At the DFT-PBEsol level, Co2Pd in P-3m1 (-2% biaxial strain in the (0001) plane) shows an out-of-plane strain normal to (0001) of 1.361 %. According to DFT-PBE, Ni4GeSi3 in R3 has a mean atomic volume of 12.0 Å^3/atom.